Computed values

Calculations on an In atom (bonded to 5 O; 3.88 Å from the defect) at interstitial H (charge +1; as a hydroxyl; nearest metals Zn at 2.3 Å, In at 2.6 Å, Ga at 2.8 Å, Zn at 2.9 Å and Ga at 2.9 Å) in amorphous In-Ga-Zn oxide (In:Ga:Zn = 1:3:2) with LAK on r2SCAN geometries (remark: such values missed their lab check, which had only other elements; a learned potential made the glass; includes a lasting rearrangement of the glass; the sign means little, as η is near 1) yield a nuclear quadrupole interaction constant C_Q(¹¹⁵In) of -192 MHz.

Calculations on an O atom (bonded to 2 In, 1 Ga and 1 Zn; 2.71 Å from the defect) at interstitial H (charge -1; as a hydroxyl; nearest metals Ga at 2.4 Å, In at 2.5 Å, Ga at 2.7 Å, Zn at 2.7 Å and In at 2.7 Å) in amorphous phase of In-Ga-Zn-O with 2:1:1 cation stoichiometry with r2SCAN (remark: not checked against measurements; a learned potential made the glass; metals trap two of the electrons, and in HSE06 such forms are almost never as stable as charge +1; includes a lasting rearrangement of the glass; without the cell's charged background, about 0.2 eV higher per unit of positive charge; with the core hole its sign may differ) yield an O 1s binding energy shift in the initial-state approximation, relative to the O mean in the pristine film of 0.27 eV and an O 1s binding energy shift in the initial-state approximation, relative to the same atom without the defect of -0.23 eV.

Calculations on the protolytic ligand substitution of PtF₆(g) with HN(CH₃)₂(g) that produces Pt(N(CH₃)₂)F₅(g) and releases HF(g) with ωB97X-D3(BJ) yield a length of the newly formed H–F bond in the second product of 0.93 Å and a H-F Mayer BO (bond formed, product 2) of 0.97.

With HSE06, we obtain for the complex formed by antisite carbon on the silicon sublattice and vanadium incorporated on the silicon sublattice in 4H-silicon carbide (4H polytype, charge 0, spin 1/2, on the quasi-cubic site of Si and the quasi-cubic site of Si, about C1 symmetry, nucleus: Si with 4 C at 1.87 to 1.89 Å, 3.15 Å from the atom with the most spin) (remark: the isotropic part lacks core polarization) a ²⁹Si isotropic hyperfine coupling constant of -23.0 MHz and an axial spin-dipolar term b of the ²⁹Si A-tensor (A∥ = a_iso + 2b) of -1.84 MHz.

Calculations on an O atom (bonded to 1 In and 3 Zn at 2.00 to 2.19 Å) in amorphous In-Ga-Zn oxide (In:Ga:Zn = 2:1:2) (defect-free, quenched sample 7) with HSE06 on r2SCAN geometries (remark: such values missed their lab check; a learned potential made the glass) yield a C_Q(¹⁷O) of -2.74 MHz.

Calculations on a Si atom (bonded to 2 N at 1.76 to 1.77 Å and 2 Si at 2.41 to 2.48 Å; 1.8 Å from the defect's centre; 4.5 Å into the amorphous Si3N4 from the interface at the Ga face (0001) of GaN) at an N vacancy (charge -1; 5.1 Å into the amorphous Si3N4 from the interface at the Ga face (0001) of GaN) in a stack of Si₃N₄ on polar-face GaN with PBEsol ΔSCF on HSE06 geometries (remark: atoms' shifts narrowly missed their lab check; one small model of the interface; includes a wider rearrangement of the stack; atoms move off their sites; a lower structure may be missing; the frozen core made Si's shifts 12% too large in test molecules) yield an EB − ⟨EB⟩ for Si 2p (average taken inside the amorphous Si₃N₄ without the defect) of -1.74 eV, a Si 2p core-level shift in the initial-state approximation, relative to the average for atoms inside the amorphous Si₃N₄ in the absence of the defect of -1.11 eV and a total minus initial-state Si 2p BE shift, both measured from the mean line inside the amorphous Si₃N₄ with the defect absent of -0.63 eV.

With r2SCAN+rVV10, we obtain for the band of the rock of CH3 bonded to Si (the 3rd highest in wavenumber of 3 such; one mode per cell) at the reacting site after the step SiMe3(NMe2) → SiMe3* + NMe2* on adsorbate-free α-Al₂O₃(0001) (cell covering 1.4 square nanometres) (remark: not checked against measurements; other bonds also changed, which the equation doesn't show; the product may have lower forms) an infrared band strength per cell for out-of-plane polarisation of 0.0 km/mol.

With r2SCAN, we obtain for an O atom (neighbours Zn at 1.78 Å (which has 3 O), Zn at 1.91 Å (4 O), Zn at 1.91 Å (4 O); 3.05 Å from the defect) at an O vacancy holding one H (charge +1; as H on metal; the missing O was bonded to 1 Ga and 2 Zn; nearest metals Ga at 1.8 Å, Zn at 1.9 Å, Zn at 2.4 Å, Zn at 3.3 Å and Zn at 3.6 Å) in amorphous GaZnO_x (Ga/Zn = 1/5) (remark: not checked against measurements; a learned potential made the glass; without the cell's charged background, about 0.2 eV higher per unit of positive charge; with the core hole its sign may differ) an O 1s binding energy shift in the initial-state approximation, relative to the O mean in the pristine film of -0.26 eV and an O 1s binding energy shift in the initial-state approximation, relative to the same atom without the defect of 0.60 eV.

Calculations on the gas-phase reaction SiH(CH₃)₃ + CH₃CH₂OH → SiH(CH₃)₂(OCH₂CH₃) + CH₄ with transition-state theory with Eckart tunneling on ωB97M-V//ωB97X-D3(BJ) (remark: this method missed its lab check on rates) yield a log10 k at 100 °C (high-pressure limit, k in cm³ molecule⁻¹ s⁻¹) of -38.4, a log10 k at 200 °C (high-pressure limit, k in cm³ molecule⁻¹ s⁻¹) of -33.4, a log10 k at 300 °C (high-pressure limit, k in cm³ molecule⁻¹ s⁻¹) of -30.1 and a log10 k at 400 °C (high-pressure limit, k in cm³ molecule⁻¹ s⁻¹) of -27.8.

Calculations on the band of the rock of CH3 bonded to Si (the highest in wavenumber of 3 such; 3 modes per cell) at the reacting site before the step O-SiMe3* + AlCl3 → O-AlCl2* + SiMe3Cl (earlier: SiMe3(NMe2) binds at O-H and loses NMe2 as HNMe2) on alpha-cristobalite SiO₂ (101) surface carrying 4.9 × 10¹⁴ single silanols/cm² (cell covering 1.6 square nanometres) with PBEsol (remark: not checked against measurements) yield an infrared band strength per cell for out-of-plane polarisation of 29 km/mol.

With PBEsol, we obtain for the Mn_Si substitutional defect at the (011) twin boundary of MnP-type NiSi (3.01 at/nm² of solute) (remark: the solute's site lies off the boundary plane; the solute changed the boundary's structure) a moment on the Mn solute atom of 3.58 μ_B.

Calculations on the V_Ge-Oᵢ associate in zinc-blende Si₀.₅Ge₀.₅ (F-43m) (ordered-alloy cell, N↑ − N↓ equivalent to 1 μB with defect charge -1 and 0 μB with defect charge -2) with r2SCAN (remark: the same atoms are lower as another defect; this method missed its lab check) yield a transition level ε(−1/−2) measured from the VBM of 0.65 eV and a transition level ε(−1/−2) measured down from the CBM of 0.12 eV.

With r2SCAN+rVV10, we obtain for zb GaN with 2.08% anion substitution by As (σ = 0, Ga₄₈N₄₇As supercell) an average volume per cation of 22.97 Å³.

Calculations on Zr_Al in ordered In₀.₂₅Al₀.₇₅As (P-43m) (atomically ordered alloy) with HSE06 (remark: less sure for a partly filled d or f shell; this method missed its lab check) yield a transition level ε(+1/0) measured from the VBM of 1.33 eV and a transition level ε(+1/0) measured down from the CBM of 0.82 eV.

With BEEF-vdW on rescaled rev-vdW-DF2 geometries, we obtain for a layer of atomic H on the Al/Ru-terminated RuAl(110) surface (10.5 H atoms/nm²) (remark: the same calculation in rev-vdW-DF2 missed its lab check on pure metals) an average adsorption energy per H atom with respect to ½ H₂(g), negative for exothermic adsorption of -0.48 eV.

Calculations on Moᵢ in zinc-blende gallium arsenide (total magnetic moment 2 μB for q = +2 and 1 μB for q = +1) with HSE06 yield a ΔQ (+2/+1) of 2.59 amu^½ Å and a max. atomic displacement, +2/+1 of 0.12 Å.

Calculations on a P vacancy near the interface of Al2O3 on In-terminated InP(001) (4.9 Å into the InP from interface 2, the lower cation-terminated (001) face of InP against Al2O3, at a site bonded to 4 In) with HSE06 (remark: one site in one model; a metastable level; this method missed its lab check) yield an ε(+2/+1) − E_VBM, a-Al₂O₃ of 1.39 eV, a depth of the (+2/+1) defect level below the conduction band edge of amorphous Al₂O₃ of 4.05 eV, a +1/0 CTL relative to the InP VBM of 1.14 eV, a depth of the (+1/0) level below the InP conduction band minimum of 0.18 eV, an ε(+1/0) − E_VBM, a-Al₂O₃ of 2.40 eV and a depth of the (+1/0) defect level below the conduction band edge of amorphous Al₂O₃ of 3.03 eV.

Calculations on the product-side complex on the gas-phase ligand-exchange pathway from TaH₂Br₃ + AlH₃ to TaH₃Br₂ + AlH₂Br (S = 0) with PBE0-D3(BJ)//ωB97X-D3(BJ) (remark: not checked against measurements) yield a relative enthalpy at 298 K (vs. separated reactants) of -173.4 kJ mol⁻¹.

Calculations on Al on B's site next to N on B's site in h-BN (P63/mmc) (at the measured lattice, charge +1, spin 1/2, about C1 symmetry, nucleus: N with 1 N at 1.38 Å and 2 B at 1.46 to 1.48 Å, 1.38 Å from the atom with the most spin) with PBEsol on HSE06 geometries yield a ¹⁴N isotropic hyperfine coupling constant of 0.81 MHz, an axial part b of the ¹⁴N hyperfine interaction (A∥ = a_iso + 2b) of 5.48 MHz, a CQ(¹⁴N) of 4.87 MHz and a spin density integrated over the atom's Voronoi cell of 0.097 electrons.

With HSE06, we obtain for Sb_S in rock-salt lead(II) sulfide a nearest-neighbour distance dNN of Sb (neighbour: Pb), charge -1 of 3.00 Å and an antimony displacement from the lattice site in the -1 charge state of 0.02 Å.

With r2SCAN+rVV10, we obtain for the ligand transfer F* + TiCl4 → Cl* + TiFCl3, which hands Cl to a top Y atom (originally bonded to 3 O and 3 F) on fluorinated (111) surface of cubic bixbyite Y₂O₃, 3.1 F atoms/nm² (simulation cell with a 1.94 nm² cross-section parallel to the surface) (remark: not checked against measurements; the reagent may bind far more strongly at the surface's O) an adsorption energy E_ads prior to reaction, with negative values for exothermic adsorption of -2.60 eV.

With optB88-vdW//rev-vdW-DF2, we obtain for the conversion of adsorbed CH₃CH₂OH to adsorbed CH₃CHOH plus adsorbed hydrogen on Ru(0001) covered beforehand by 1.3 hfac per nm² (1.59 nm² cell, hfac: hexafluoroacetylacetonate) (remark: not checked against measurements) a reaction energy with each species adsorbed separately of 0.19 eV.

Calculations on O on N's site with added H near the interface of Al2O3 on Al0.25Ga0.75N(0001) (3.6 Å deep in Al₀.₂₅Ga₀.₇₅N, interface 1, Ga-face (0001) Al₀.₂₅Ga₀.₇₅N/Al₂O₃) with HSE06 (remark: one site in one model; this method missed its lab check) yield a +2/0 CTL relative to the Al₀.₂₅Ga₀.₇₅N VBM of 2.27 eV.

Calculations on gaseous SCl (name: sulfur monochloride) with binary-encounter-Bethe (BEB) theory on G0W0 levels//ωB97X-D3(BJ) (remark: not checked against measurements) yield a σ_ion (total, electron impact, 70 eV) of 7.14 Å², a σ_ion (total, electron impact, 100 eV) of 6.73 Å², a σ_ion (total, electron impact, 200 eV) of 5.08 Å², a σ_ion (total, electron impact, 500 eV) of 2.86 Å² and a σ_ion (total, electron impact, 1000 eV) of 1.70 Å².

With r2SCAN, we obtain for an O atom (bonded to 2 Ga and 1 Zn at 1.84 to 2.11 Å) in amorphous GaZnO_x (Ga/Zn = 5/1) (quenched structure 7, no defects) (remark: such values missed their lab check; a learned potential made the glass) a C_Q(¹⁷O) of 5.01 MHz and an EFG asymmetry parameter η of 0.80.

With RPBE+D4, we obtain for Al diffusion along the coincidence interface of Cu(111) with two sheets of 2H-MoS2 (matched at 19:12 surface cells, rotated by 6.6°, MoS2 strained by -0.2% and -0.2%) (remark: the same calculation in r2SCAN missed its lab check; an idealized interface) an Ea along [-101], with any defect formation energy included of 1.91 eV, an Ea along [1-21], with any defect formation energy included of 1.91 eV, an activation energy in the easiest direction minus the bulk value of -0.53 eV and an effective boundary activation energy with segregation, Qgb + E_seg, minus the bulk activation energy (lowest-Q direction) of -0.49 eV.

With r2SCAN, we obtain for Ar bound to the N vacancy in TiAlN₂ (I4₁/amd) (Ar surrounded by 3 Al, 3 Ti and 10 N) a closest Ar-Al contact of 2.32 Å, a closest Ar-Ti contact of 2.33 Å, a closest Ar-N contact of 2.76 Å and a d(Ar–V_N) with the vacancy at the nearest ideal N site of 0.04 Å.

With r2SCAN, we obtain for an O atom (bonded to 2 In and 1 Ga; 3.18 Å from the defect) at interstitial H (charge +1; as a hydroxyl; nearest metals Ga at 2.3 Å, In at 2.4 Å, Ga at 2.6 Å, In at 3.0 Å and In at 3.4 Å) in amorphous InGaO_x (In/Ga = 2/1) (remark: such values missed their lab check; a learned potential made the glass) a C_Q(¹⁷O) of 4.01 MHz and an EFG asymmetry parameter η of 0.75.

Calculations on an ordered monolayer of the alcohol C10H5F17O (R-OH → RO* + H*, R = 1H,1H,2H,2H-perfluorodecyl, H* on a surface anion) on unpassivated (010) face of β-Ga₂O₃ (coverage 2.91 molecules nm⁻², 2 per surface cell) with optB88-vdW on rev-vdW-DF2 geometries (remark: not checked against measurements; the uncoated surface has a lower, rebuilt form) yield a reaction energy per molecule relative to the uncoated surface and gas-phase molecules (negative = favorable) of -3.18 eV.

With r2SCAN, we obtain for niobium monocarbide (NbC) (Fm-3m) (stretched along [111], otherwise unconstrained) a dilatation at 1% applied strain in tension of 0.5 %, a dilatation at 2.5% applied strain in tension of 1.3 %, a dilatation at 5% applied strain in tension of 2.6 %, a dilatation at 7.5% applied strain in tension of 4.0 % and a dilatation at 10% applied strain in tension of 5.3 %.

Calculations on an O atom (bonded to 1 In and 2 Ga at 1.82 to 2.21 Å) (the highest in coupling of 3 such) in amorphous InGaO_x (In/Ga = 1/5) (quenched structure 6, no defects) with r2SCAN (remark: such values missed their lab check; a learned potential made the glass) yield a C_Q(¹⁷O) of 6.06 MHz and an EFG asymmetry parameter η of 0.47.

With ωB97M-V/C-PCM//B3LYP-D4, we obtain for the aqueous cleavage of the Si-N bond of Si(OPO(OH)2)(OH)2-NHSiH3 (a cluster model of nitride in phosphoric acid) by H2PO4⁻ (3 further explicit waters, etchant at 1 mol/L, associative path) (remark: this method missed its lab check; the change with temperature is unreliable; ωB97M-V's Si-N barriers are far below those from measured etch rates) a common logarithm of the transition-state theory (TST) rate per bond per second in 1 molar etchant at 80 °C of 6.9 and a common logarithm of the transition-state theory (TST) rate per bond per second in 1 molar etchant at 160 °C of 7.9.